## Ti2Ru4Ga3 (P-3m1)
r2SCAN meta-GGA results
electrons per atom (filled shells, Ti 3d): 2.7
band centre from the Fermi level (filled shells, Ti 3d): -2.41 eV
electrons per atom (filled shells, Ru 4d): 7.4
band centre from the Fermi level (filled shells, Ru 4d): -2.53 eV
electrons per atom (filled shells, Ga 4s): 1.0
band centre from the Fermi level (filled shells, Ga 4s): -7.58 eV

## Sr6CoRu2O12 (C2/m)
r2SCAN+U results
electrons per atom (filled shells, Co 3d): 7.1
band centre from the valence band top (filled shells, Co 3d): -2.85 eV
electrons per atom (filled shells, Ru 4d): 5.6
band centre from the valence band top (filled shells, Ru 4d): -4.54 eV
electrons per atom (filled shells, O 2p): 5.1
band centre from the valence band top (filled shells, O 2p): -2.80 eV

## pseudo-hollandite RbCr5Se8
r2SCAN meta-GGA results
electrons per atom (filled shells, Rb 4p): 6.0
band centre from the valence band top (filled shells, Rb 4p): -11.59 eV
electrons per atom (filled shells, Cr 3d): 4.7
band centre from the valence band top (filled shells, Cr 3d): -2.34 eV
electrons per atom (filled shells, Se 4p): 4.7
band centre from the valence band top (filled shells, Se 4p): -3.00 eV

## Ac2PuO6 (Pnnm)
r2SCAN+U results
electrons per atom (filled shells, Pu 5f): 4.7
band centre from the valence band top (filled shells, Pu 5f): -2.02 eV
electrons per atom (filled shells, O 2p): 4.6
band centre from the valence band top (filled shells, O 2p): -2.41 eV

## Ti8C3N2 (C2/m)
r2SCAN meta-GGA results
electrons per atom (filled shells, Ti 3d): 2.7
band centre from the Fermi level (filled shells, Ti 3d): -2.53 eV
electrons per atom (filled shells, C 2p): 3.4
band centre from the Fermi level (filled shells, C 2p): -3.67 eV
electrons per atom (filled shells, N 2p): 4.2
band centre from the Fermi level (filled shells, N 2p): -5.26 eV

## Bi4Pd6O19 (I23)
r2SCAN meta-GGA results
electrons per atom (filled shells, O 2p): 4.8
band centre from the Fermi level (filled shells, O 2p): -3.11 eV

## Rb2Pb2Ge2O7 (P-3m1)
r2SCAN meta-GGA results
electrons per atom (filled shells, Ge 4s): 0.5
band centre from the valence band top (filled shells, Ge 4s): -6.69 eV
electrons per atom (filled shells, Ge 4p): 1.0
band centre from the valence band top (filled shells, Ge 4p): -3.52 eV
electrons per atom (filled shells, O 2p): 5.0
band centre from the valence band top (filled shells, O 2p): -1.80 eV

## K2AgSnBr6 (I4/m)
r2SCAN+rVV10 results
electrons per atom (filled shells, Sn 5p): 1.7
electrons per atom (filled shells, Br 4p): 5.5
band centre from the Fermi level (filled shells, Br 4p): -3.07 eV

## Pb2TiO(SeO3)2ClF (P21)
r2SCAN meta-GGA results
electrons per atom (filled shells, Se 4p): 2.1
band centre from the valence band top (filled shells, Se 4p): -4.80 eV
electrons per atom (filled shells, Cl 3p): 5.5
band centre from the valence band top (filled shells, Cl 3p): -1.47 eV
electrons per atom (filled shells, O 2p): 4.9
band centre from the valence band top (filled shells, O 2p): -2.70 eV

## Pt2AgAu4 (P1)
r2SCAN meta-GGA results
electrons per atom (filled shells, Pt 5d): 9.2
band centre from the Fermi level (filled shells, Pt 5d): -2.60 eV
electrons per atom (filled shells, Ag 4d): 9.8
band centre from the Fermi level (filled shells, Ag 4d): -4.46 eV
electrons per atom (filled shells, Au 5d): 9.7
band centre from the Fermi level (filled shells, Au 5d): -4.30 eV

## AgIr5S8 (F-43m)
r2SCAN meta-GGA results
electrons per atom (filled shells, Ag 4d): 9.7
band centre from the Fermi level (filled shells, Ag 4d): -4.32 eV
electrons per atom (filled shells, Ir 5d): 7.6
band centre from the Fermi level (filled shells, Ir 5d): -3.10 eV
electrons per atom (filled shells, S 3p): 4.4
band centre from the Fermi level (filled shells, S 3p): -4.84 eV

## (Br3)(AsF6) (P-1)
r2SCAN+rVV10 results
electrons per atom (filled shells, As 4s): 0.6
band centre from the valence band top (filled shells, As 4s): -10.33 eV
electrons per atom (filled shells, As 4p): 0.9
band centre from the valence band top (filled shells, As 4p): -6.57 eV
electrons per atom (filled shells, Br 4p): 4.6
band centre from the valence band top (filled shells, Br 4p): -2.35 eV

## TaRhSi (P21/m)
r2SCAN meta-GGA results
electrons per atom (filled shells, Ta 5d): 4.0
band centre from the Fermi level (filled shells, Ta 5d): -2.99 eV
electrons per atom (filled shells, Rh 4d): 8.3
band centre from the Fermi level (filled shells, Rh 4d): -3.59 eV
electrons per atom (filled shells, Si 3p): 2.9
band centre from the Fermi level (filled shells, Si 3p): -4.37 eV

## Cr2Co5Ir (Amm2)
r2SCAN meta-GGA results
electrons per atom (filled shells, Cr 3d): 5.0
band centre from the Fermi level (filled shells, Cr 3d): -2.70 eV
electrons per atom (filled shells, Co 3d): 7.8
band centre from the Fermi level (filled shells, Co 3d): -2.73 eV
electrons per atom (filled shells, Ir 5d): 8.0
band centre from the Fermi level (filled shells, Ir 5d): -4.05 eV

## MgPdGa6 (C2/m)
r2SCAN meta-GGA results
electrons per atom (filled shells, Pd 4d): 9.3
band centre from the Fermi level (filled shells, Pd 4d): -3.87 eV
electrons per atom (filled shells, Ga 4s): 1.2
band centre from the Fermi level (filled shells, Ga 4s): -6.05 eV
electrons per atom (filled shells, Ga 4p): 2.1
band centre from the Fermi level (filled shells, Ga 4p): -3.87 eV

## Sc4RuRh (P4/mmm)
r2SCAN meta-GGA results
electrons per atom (filled shells, Sc 3d): 1.8
band centre from the Fermi level (filled shells, Sc 3d): -1.92 eV
electrons per atom (filled shells, Ru 4d): 7.5
band centre from the Fermi level (filled shells, Ru 4d): -2.33 eV
electrons per atom (filled shells, Rh 4d): 8.4
band centre from the Fermi level (filled shells, Rh 4d): -3.14 eV